With LAK on r2SCAN geometries, we obtain for an O atom (bonded to 2 In, 1 Ga and 1 Zn; 2.61 Å from the defect) at an O vacancy holding one H (charge -1; as H on metal; the missing O was bonded to 3 In and 1 Ga; nearest metals In at 1.6 Å, In at 1.8 Å, In at 2.2 Å, Zn at 3.5 Å and Ga at 3.6 Å) in amorphous InGaZnO4 (a-InGaZnO4) (remark: such values missed their lab check; a learned potential made the glass; metals trap two of the electrons, and in HSE06 such forms are almost never as stable as charge +1) a ¹⁷O quadrupolar coupling constant C_Q of -0.90 MHz.

With DFT (r2SCAN), we obtain for an O atom (bonded to 4 In at 2.14 to 2.34 Å) in amorphous In2O3 (a-In2O3) (defect-free, quenched sample 4) (remark: such values missed their lab check; a learned potential made the glass) a ¹⁷O quadrupolar coupling constant C_Q of 2.20 MHz and an asymmetry parameter of the nuclear quadrupole interaction of 0.22.

Calculations on an O atom (bonded to 2 In and 2 Zn at 2.00 to 2.19 Å) in amorphous In-Ga-Zn oxide (In:Ga:Zn = 4:2:3) (defect-free, quenched sample 5) with DFT (r2SCAN) (remark: such values missed their lab check; a learned potential made the glass) yield a ¹⁷O quadrupolar coupling constant C_Q of 2.49 MHz and an asymmetry parameter of the nuclear quadrupole interaction of 0.54.

Calculations on an O atom (bonded to 3 In and 1 Ga at 1.84 to 2.37 Å) in amorphous In-Ga oxide (In:Ga = 1:1) (defect-free, quenched sample 4) with HSE06 on r2SCAN geometries (remark: such values missed their lab check; a learned potential made the glass) yield a ¹⁷O quadrupolar coupling constant C_Q of -2.61 MHz.

With LAK on r2SCAN geometries, we obtain for an O atom (neighbours Ga at 1.81 Å (which has 3 O), Ga at 1.88 Å (5 O), In at 2.12 Å (5 O); 2.1 Å from the defect) at an O vacancy holding one H (charge -1; as H on metal; the missing O was bonded to 1 In, 2 Ga and 1 Zn; nearest metals Ga at 1.3 Å, In at 1.7 Å, Zn at 2.7 Å, Ga at 3.1 Å and Zn at 3.3 Å) in amorphous In-Ga-Zn oxide (In:Ga:Zn = 2:1:3) (remark: such values missed their lab check; a learned potential made the glass; metals trap two of the electrons, and in HSE06 such forms are almost never as stable as charge +1) a ¹⁷O quadrupolar coupling constant C_Q of 4.77 MHz and an asymmetry parameter of the nuclear quadrupole interaction of 0.26.

Calculations on an O atom (bonded to 4 In at 2.08 to 2.26 Å) in amorphous InGaZnO_x (In/Ga/Zn molar ratio 2/1/1) (defect-free, quenched sample 3) with r2SCAN with semicore states (remark: such values missed their lab check; a learned potential made the glass; the sign means little, as η is near 1) yield a ¹⁷O quadrupolar coupling constant C_Q of 2.27 MHz.

Calculations on an O atom (bonded to 3 In and 1 Zn; 3.72 Å from the defect) at interstitial H (charge +1; as a hydroxyl; nearest metals In at 2.6 Å, In at 2.6 Å, In at 3.0 Å, Ga at 3.2 Å and In at 3.8 Å) in amorphous InGaZnO_x (In/Ga/Zn molar ratio 3/1/1) with DFT (r2SCAN) (remark: such values missed their lab check; a learned potential made the glass) yield a ¹⁷O quadrupolar coupling constant C_Q of -2.00 MHz and an asymmetry parameter of the nuclear quadrupole interaction of 0.62.

With HSE06 on r2SCAN geometries, we obtain for an O atom (bonded to 1 In and 3 Zn; 3.49 Å from the defect) at an O vacancy (charge +2; the missing O was bonded to 1 In and 3 Zn; nearest metals Zn at 2.1 Å, In at 2.2 Å, Zn at 2.3 Å, Zn at 2.4 Å and In at 3.4 Å) in a-InZnO (In:Zn = 1:3) (remark: such values missed their lab check; a learned potential made the glass; includes a lasting rearrangement of the glass) a ¹⁷O quadrupolar coupling constant C_Q of 2.72 MHz.

With HSE06 on r2SCAN geometries, we obtain for an O atom (bonded to 1 In and 2 Zn at 1.91 to 2.02 Å) in amorphous InGaZnO_x (In/Ga/Zn molar ratio 1/1/2) (defect-free, quenched sample 5) (remark: such values missed their lab check; a learned potential made the glass) a ¹⁷O quadrupolar coupling constant C_Q of 5.28 MHz.

Calculations on an O atom (bonded to 3 Ga; 3.80 Å from the defect) at interstitial H (charge +1; as a hydroxyl; nearest metals Ga at 2.4 Å, Ga at 2.5 Å, Ga at 2.7 Å, Ga at 3.1 Å and Ga at 3.3 Å) in amorphous Ga2O3 (a-Ga2O3) with DFT (r2SCAN) (remark: such values missed their lab check; a learned potential made the glass; includes a lasting rearrangement of the glass) yield a ¹⁷O quadrupolar coupling constant C_Q of 5.78 MHz and an asymmetry parameter of the nuclear quadrupole interaction of 0.44.

Calculations on an O atom (bonded to 3 In and 1 Zn; 3.12 Å from the defect) at an O vacancy holding two H (charge +2; as one H on metal and a hydroxyl; the missing O was bonded to 3 In and 1 Zn; nearest metals In at 2.0 Å, In at 2.5 Å, In at 2.6 Å, Zn at 2.6 Å and In at 3.6 Å) in amorphous In-Ga-Zn oxide (In:Ga:Zn = 5:1:3) with DFT (r2SCAN) (remark: such values missed their lab check; a learned potential made the glass) yield a ¹⁷O quadrupolar coupling constant C_Q of -1.33 MHz and an asymmetry parameter of the nuclear quadrupole interaction of 0.70.

Calculations on an O atom (bonded to 3 Ga; 2.75 Å from the defect) (the lower in coupling of 2 such) at an O vacancy holding one H (charge -1; as H on metal; the missing O was bonded to 3 Ga; nearest metals Ga at 1.6 Å, In at 1.8 Å, Ga at 2.1 Å, Ga at 3.1 Å and Ga at 3.4 Å) in a-InGaO (In:Ga = 1:5) with LAK on r2SCAN geometries (remark: such values missed their lab check; a learned potential made the glass; metals trap two of the electrons, and in HSE06 such forms are almost never as stable as charge +1) yield a ¹⁷O quadrupolar coupling constant C_Q of 4.35 MHz.

With DFT (r2SCAN), we obtain for an O atom (bonded to 4 Zn; to 1 In and 3 Zn without the defect; 2.19 Å from the defect) at interstitial H (charge -1; as a hydroxyl; nearest metals In at 2.6 Å, Zn at 2.6 Å, In at 2.6 Å, Zn at 2.7 Å and In at 2.9 Å) in amorphous In-Zn oxide (In:Zn = 1:1) (remark: such values missed their lab check; a learned potential made the glass; it may ionize in a larger cell; metals trap two of the electrons, and in HSE06 such forms are almost never as stable as charge +1) a ¹⁷O quadrupolar coupling constant C_Q of -1.08 MHz and an asymmetry parameter of the nuclear quadrupole interaction of 0.87.

Calculations on an O atom (bonded to 1 Ga and 3 Zn; 2.46 Å from the defect) at an O vacancy holding one H (charge -1; as H on metal; the missing O was bonded to 1 In and 3 Zn; nearest metals Zn at 1.6 Å, Zn at 1.8 Å, In at 2.0 Å, Zn at 2.1 Å and Zn at 3.5 Å) in amorphous InGaZnO_x (In/Ga/Zn molar ratio 1/1/4) with HSE06 on r2SCAN geometries (remark: such values missed their lab check; a learned potential made the glass; it may ionize in a larger cell; metals trap two of the electrons, and in HSE06 such forms are almost never as stable as charge +1) yield a ¹⁷O quadrupolar coupling constant C_Q of -3.69 MHz.

Calculations on an O atom (bonded to 2 In and 2 Ga; to 2 In and 1 Ga without the defect; 2.92 Å from the defect) at an O vacancy holding one H (charge +1; as H on metal; the missing O was bonded to 3 In and 1 Ga; nearest metals Ga at 1.7 Å, In at 2.2 Å, In at 2.5 Å, Ga at 3.3 Å and In at 3.4 Å) in a-InGaO (In:Ga = 3:1) with HSE06 on r2SCAN geometries (remark: such values missed their lab check; a learned potential made the glass) yield a ¹⁷O quadrupolar coupling constant C_Q of 2.87 MHz.

With DFT (r2SCAN), we obtain for an O atom (bonded to 3 In and 1 Ga at 2.08 to 2.25 Å) in amorphous In-Ga-Zn oxide (In:Ga:Zn = 2:1:2) (defect-free, quenched sample 3) (remark: such values missed their lab check; a learned potential made the glass) a ¹⁷O quadrupolar coupling constant C_Q of 1.93 MHz and an asymmetry parameter of the nuclear quadrupole interaction of 0.84.